DFT results

According to r²SCAN + spin-orbit coupling, HfFe6Ga6 in Immm has an orbital moment μL of Hf for spins parallel to the a axis of -0.016 μ_B and a m_orb(Hf) for M ∥ c of -0.023 μ_B.
At the r²SCAN + spin-orbit coupling level, LaNi2Pt3 in P6/mmm shows a m_orb(Ni) for M ∥ c of 0.017 μ_B and an orbital moment μL of Ni for spins parallel to the a axis of 0.008 μ_B.
At the r²SCAN + spin-orbit coupling level, VMn2B4 in Immm, orthorhombic shows an orbital moment μL of Mn for spins parallel to the a axis of 0.016 μ_B and a m_orb(Mn) for M ∥ c of 0.013 μ_B.
At the r²SCAN + spin-orbit coupling level, HfMo3Fe8 in P3m1, trigonal shows an orbital moment μL of Hf for spins parallel to the a axis of -0.017 μ_B.
According to r²SCAN + spin-orbit coupling, HfCoCuAl in F-43m has a μ_orb of Hf (spins ∥ [1 −1 1]) of 0.006 μ_B and a μ_orb of Hf (spins ∥ [110]) of 0.004 μ_B.
According to r²SCAN + spin-orbit coupling, Co2PdPt2 in C2/m, monoclinic has a Co orbital magnetic moment (spin quantization axis along b) of 0.085 μ_B, a Pd orbital magnetic moment (spin quantization axis along b) of 0.007 μ_B, a Pt orbital magnetic moment (spin quantization axis along b) of 0.104 μ_B, a μ_orb of Co (spins ∥ [401]) of 0.074 μ_B, a μ_orb of Pd (spins ∥ [401]) of -0.010 μ_B and a μ_orb of Pt (spins ∥ [401]) of 0.114 μ_B.
According to r²SCAN + spin-orbit coupling, LaFe2C2 in Fddd, orthorhombic has a Fe orbital magnetic moment (spin quantization axis along b) of 0.020 μ_B and a m_orb(Fe) for M ∥ c of 0.029 μ_B.
According to r²SCAN + spin-orbit coupling, Ti5CrRh4 in P4/mmm, tetragonal has a m_orb(Cr) for M ∥ c of -0.003 μ_B and an orbital moment μL of Cr for spins parallel to the a axis of -0.002 μ_B.
At the r²SCAN + spin-orbit coupling level, Sr2TaVO6 in I4/m, tetragonal shows a μ_orb of V (spins ∥ [110]) of -0.057 μ_B.
At the r²SCAN + spin-orbit coupling level, K2VAs2 in Ibam, orthorhombic shows a m_orb(As) for M ∥ c of 0.009 μ_B and a μ_orb of As (spins ∥ [140]) of 0.007 μ_B.
At the r²SCAN + spin-orbit coupling level, VPd4Ag in Pmmm, orthorhombic shows a m_orb(V) for M ∥ c of 0.003 μ_B and an orbital moment μL of V for spins parallel to the a axis of 0.030 μ_B.
At the r²SCAN + spin-orbit coupling level, MnSn2Br6 in C2/m, monoclinic shows a Mn orbital magnetic moment (spin quantization axis along b) of 0.014 μ_B and a μ_orb of Mn (spins ∥ [401]) of 0.016 μ_B.